Relaxed structures from a DFT study of C2H2 adsorbed on Rh(100)

They can include metastable forms and reference structures, such as a clean host or a free molecule. Learned potentials proposed many of the starting structures, and made any amorphous part.

A slab (C2H2Rh80), relaxed in rev-vdW-DF2 with the first 48 atoms held:
84
Lattice="10.7803 0 0 0 10.7803 0 0 0 22.5" pbc="T T F"
Rh 0 0 6
Rh 2.695 0 6
Rh 5.39 0 6
Rh 8.085 0 6
Rh 0 2.695 6
Rh 2.695 2.695 6
Rh 5.39 2.695 6
Rh 8.085 2.695 6
Rh 0 5.39 6
Rh 2.695 5.39 6
Rh 5.39 5.39 6
Rh 8.085 5.39 6
Rh 0 8.085 6
Rh 2.695 8.085 6
Rh 5.39 8.085 6
Rh 8.085 8.085 6
Rh 1.347 1.347 7.906
Rh 4.043 1.347 7.906
Rh 6.738 1.347 7.906
Rh 9.433 1.347 7.906
Rh 1.347 4.043 7.906
Rh 4.043 4.043 7.906
Rh 6.738 4.043 7.906
Rh 9.433 4.043 7.906
Rh 1.347 6.738 7.906
Rh 4.043 6.738 7.906
Rh 6.738 6.738 7.906
Rh 9.433 6.738 7.906
Rh 1.347 9.433 7.906
Rh 4.043 9.433 7.906
Rh 6.738 9.433 7.906
Rh 9.433 9.433 7.906
Rh 0 0 9.811
Rh 2.695 0 9.811
Rh 5.39 0 9.811
Rh 8.085 0 9.811
Rh 0 2.695 9.811
Rh 2.695 2.695 9.811
Rh 5.39 2.695 9.811
Rh 8.085 2.695 9.811
Rh 0 5.39 9.811
Rh 2.695 5.39 9.811
Rh 5.39 5.39 9.811
Rh 8.085 5.39 9.811
Rh 0 8.085 9.811
Rh 2.695 8.085 9.811
Rh 5.39 8.085 9.811
Rh 8.085 8.085 9.811
Rh 1.348 1.347 11.736
Rh 4.049 1.342 11.724
Rh 9.427 1.342 11.724
Rh 6.738 1.354 11.74
Rh 1.347 4.043 11.731
Rh 4.042 4.043 11.735
Rh 6.738 4.043 11.747
Rh 9.434 4.043 11.735
Rh 1.348 6.738 11.736
Rh 4.049 6.743 11.724
Rh 6.738 6.732 11.74
Rh 9.427 6.743 11.724
Rh 1.347 9.433 11.733
Rh 4.043 9.433 11.729
Rh 6.738 9.433 11.727
Rh 9.432 9.433 11.729
Rh 5.386 0 13.554
Rh 8.089 0 13.554
Rh 0.013 2.688 13.628
Rh 2.682 2.688 13.628
Rh 5.38 2.689 13.555
Rh 8.095 2.689 13.555
Rh 0.013 5.397 13.628
Rh 2.682 5.397 13.628
Rh 5.38 5.397 13.555
Rh 8.095 5.397 13.555
Rh 2.702 8.095 13.551
Rh 5.386 8.085 13.554
Rh 8.089 8.085 13.554
Rh 10.773 8.094 13.551
Rh 2.702 10.771 13.551
Rh 10.773 10.771 13.551
C 1.348 3.336 15.065
C 1.348 4.75 15.065
H 1.348 2.753 16.001
H 1.348 5.333 16

A slab (C2H2Rh80), relaxed in rev-vdW-DF2 with the first 48 atoms held:
84
Lattice="10.7803 0 0 0 10.7803 0 0 0 22.5" pbc="T T F"
Rh 0 0 6
Rh 2.695 0 6
Rh 5.39 0 6
Rh 8.085 0 6
Rh 0 2.695 6
Rh 2.695 2.695 6
Rh 5.39 2.695 6
Rh 8.085 2.695 6
Rh 0 5.39 6
Rh 2.695 5.39 6
Rh 5.39 5.39 6
Rh 8.085 5.39 6
Rh 0 8.085 6
Rh 2.695 8.085 6
Rh 5.39 8.085 6
Rh 8.085 8.085 6
Rh 1.347 1.347 7.906
Rh 4.043 1.347 7.906
Rh 6.738 1.347 7.906
Rh 9.433 1.347 7.906
Rh 1.347 4.043 7.906
Rh 4.043 4.043 7.906
Rh 6.738 4.043 7.906
Rh 9.433 4.043 7.906
Rh 1.347 6.738 7.906
Rh 4.043 6.738 7.906
Rh 6.738 6.738 7.906
Rh 9.433 6.738 7.906
Rh 1.347 9.433 7.906
Rh 4.043 9.433 7.906
Rh 6.738 9.433 7.906
Rh 9.433 9.433 7.906
Rh 0 0 9.811
Rh 2.695 0 9.811
Rh 5.39 0 9.811
Rh 8.085 0 9.811
Rh 0 2.695 9.811
Rh 2.695 2.695 9.811
Rh 5.39 2.695 9.811
Rh 8.085 2.695 9.811
Rh 0 5.39 9.811
Rh 2.695 5.39 9.811
Rh 5.39 5.39 9.811
Rh 8.085 5.39 9.811
Rh 0 8.085 9.811
Rh 2.695 8.085 9.811
Rh 5.39 8.085 9.811
Rh 8.085 8.085 9.811
Rh 4.044 1.346 11.726
Rh 6.74 1.339 11.734
Rh 9.432 1.346 11.735
Rh 1.349 1.352 11.729
Rh 4.038 4.041 11.729
Rh 6.725 4.029 11.715
Rh 9.428 4.042 11.733
Rh 1.335 4.055 11.743
Rh 1.348 6.742 11.733
Rh 4.044 6.739 11.735
Rh 6.738 6.732 11.732
Rh 9.434 6.736 11.741
Rh 1.361 9.445 11.715
Rh 4.052 9.43 11.734
Rh 6.754 9.416 11.749
Rh 9.438 9.432 11.733
Rh 0.013 0.007 13.548
Rh 8.076 2.695 13.55
Rh 5.383 5.378 13.548
Rh 2.698 0.001 13.554
Rh 8.088 0.005 13.555
Rh 0 2.686 13.553
Rh 2.694 2.696 13.553
Rh 5.389 2.692 13.554
Rh 0.014 5.376 13.597
Rh 2.704 5.391 13.553
Rh 8.081 5.366 13.594
Rh 0.024 8.09 13.594
Rh 2.695 8.095 13.55
Rh 5.385 8.083 13.555
Rh 5.392 10.779 13.555
Rh 8.062 8.108 13.694
C 8.683 6.505 15.107
C 9.663 7.49 15.106
H 8.18 6.218 16.045
H 9.947 7.996 16.044

A slab (C2H2Rh80), relaxed in rev-vdW-DF2 with the first 48 atoms held:
84
Lattice="10.7803 0 0 0 10.7803 0 0 0 22.5" pbc="T T F"
Rh 0 0 6
Rh 2.695 0 6
Rh 5.39 0 6
Rh 8.085 0 6
Rh 0 2.695 6
Rh 2.695 2.695 6
Rh 5.39 2.695 6
Rh 8.085 2.695 6
Rh 0 5.39 6
Rh 2.695 5.39 6
Rh 5.39 5.39 6
Rh 8.085 5.39 6
Rh 0 8.085 6
Rh 2.695 8.085 6
Rh 5.39 8.085 6
Rh 8.085 8.085 6
Rh 1.347 1.347 7.906
Rh 4.043 1.347 7.906
Rh 6.738 1.347 7.906
Rh 9.433 1.347 7.906
Rh 1.347 4.043 7.906
Rh 4.043 4.043 7.906
Rh 6.738 4.043 7.906
Rh 9.433 4.043 7.906
Rh 1.347 6.738 7.906
Rh 4.043 6.738 7.906
Rh 6.738 6.738 7.906
Rh 9.433 6.738 7.906
Rh 1.347 9.433 7.906
Rh 4.043 9.433 7.906
Rh 6.738 9.433 7.906
Rh 9.433 9.433 7.906
Rh 0 0 9.811
Rh 2.695 0 9.811
Rh 5.39 0 9.811
Rh 8.085 0 9.811
Rh 0 2.695 9.811
Rh 2.695 2.695 9.811
Rh 5.39 2.695 9.811
Rh 8.085 2.695 9.811
Rh 0 5.39 9.811
Rh 2.695 5.39 9.811
Rh 5.39 5.39 9.811
Rh 8.085 5.39 9.811
Rh 0 8.085 9.811
Rh 2.695 8.085 9.811
Rh 5.39 8.085 9.811
Rh 8.085 8.085 9.811
Rh 1.348 1.348 11.735
Rh 4.048 1.342 11.724
Rh 6.738 1.347 11.729
Rh 9.428 1.341 11.724
Rh 1.347 4.043 11.73
Rh 4.043 4.043 11.736
Rh 6.738 4.043 11.733
Rh 9.433 4.043 11.736
Rh 1.348 6.737 11.735
Rh 4.048 6.744 11.724
Rh 6.738 6.739 11.729
Rh 9.427 6.744 11.724
Rh 1.348 9.433 11.747
Rh 4.037 9.433 11.74
Rh 6.738 9.433 11.727
Rh 9.439 9.433 11.74
Rh 2.701 0.009 13.555
Rh 5.39 0.004 13.554
Rh 8.085 0.004 13.554
Rh 10.774 0.01 13.555
Rh 2.702 2.708 13.627
Rh 5.4 2.688 13.551
Rh 8.076 2.688 13.551
Rh 10.773 2.708 13.628
Rh 2.702 5.377 13.628
Rh 5.399 5.397 13.551
Rh 8.076 5.397 13.551
Rh 10.774 5.377 13.627
Rh 2.702 8.075 13.555
Rh 5.39 8.081 13.554
Rh 8.085 8.082 13.554
Rh 10.774 8.075 13.555
C 0.64 4.042 15.065
C 2.055 4.043 15.065
H 0.06 4.04 16.002
H 2.637 4.043 16.001
